Q: What does PBE0-D3(BJ)//ωB97X-D3(BJ) give for the gas-phase dissociative electron attachment e⁻ + Bi(OMe)3 → Bi(OMe)2 + OCH3⁻ (remark: not checked against measurements)?
A: The Eth (thermochemical, 0 K) is 1.24 eV.